{"formula": "manganous chloride", "sg": "Pnnm", "xc": "r2SCAN+U", "magnetic moment [μB per atom]": 0.00}
{"formula": "Cr3Th2O13", "sg": "R32", "xc": "r2SCAN+U", "ρ [g/cm3]": 3.87, "formation energy ΔE_cp relative to the most competing phases [meV per atom]": 89}
{"formula": "LiBa2AuBi2", "sg": "P-6m2", "xc": "HSE06", "average volume per atom [Å³/atom]": 33.1}
{"formula": "carborundum", "sg": "Aem2", "xc": "PBE", "magnetic moment [μB per atom]": 0.00}
{"formula": "LiFe3OsO8", "sg": "Cm", "xc": "r2SCAN", "ρ [g/cm3]": 5.49, "formation energy ΔE_cp relative to the most competing phases [meV per atom]": 152, "atomization energy per atom [eV/atom]": 5.01}
{"formula": "Li2Pt3S4", "sg": "P21/c", "xc": "r2SCAN+rVV10", "heat of formation [eV/atom]": -0.82}
{"formula": "CuAlTe2", "sg": "I-42d", "xc": "an optimally tuned hybrid (PBE-based, with a spin-orbit correction)", "excess of the minimum direct energy gap over E_g as predicted by the optimally tuned hybrid [eV]": 0.02}
{"formula": "Eu2NiWO6", "sg": "I4/m", "xc": "r2SCAN", "maximum atomic magnetic moment μ_max [μ_B]": 6.63, "volume magnetization μ_0M [T]": 1.16, "magnetic energy difference ΔE = E_other − E_FM (lowest-energy other order) [meV per magnetic atom]": -13}
{"formula": "Ba2NiSbO6", "sg": "Fm-3m", "xc": "r2SCAN+U", "ρ [g/cm3]": 6.89, "DOS at E_F [per eV per atom]": 0.52}
{"formula": "K2PdClF3", "sg": "P1", "xc": "r2SCAN", "heat of formation [eV/atom]": -2.17}
{"formula": "Sr5Mn5O13", "sg": "P4/m", "case": "double counting: following, kelvin: 600", "xc": "PBEsol+DMFT at 600 K, paramagnetic", "paramagnetic DFT+DMFT gap [eV]": 1.3, "largest persistent on-site moment along one axis in the paramagnetic DMFT solution [μ_B]": 3.8, "largest DMFT instantaneous on-site magnetic moment (z component) [μ_B]": 3.95}
{"formula": "U3SiB4", "sg": "Pmmm", "xc": "r2SCAN", "heat of formation [eV/atom]": -0.45}
{"formula": "Cs19K5Sn24", "sg": "F-43m", "xc": "HSE06", "theoretical minimum direct energy gap [eV]": 1.03}
{"formula": "Li6Mn5O12", "sg": "C2", "xc": "r2SCAN+U", "heat of formation [eV/atom]": -2.10}
{"formula": "V2Ni3Si", "sg": "P63/mmc", "case": "without spin polarization", "xc": "r2SCAN", "average volume per atom [Å³/atom]": 11.5}
{"formula": "guyanaite (chromium(III) oxyhydroxide)", "sg": "Pmn21", "xc": "PBE", "maximum atomic magnetic moment μ_max [μ_B]": 2.31, "volume magnetization μ_0M [T]": 0.00, "magnetic energy difference ΔE = E_other − E_FM (lowest-energy other order) [meV per magnetic atom]": -30}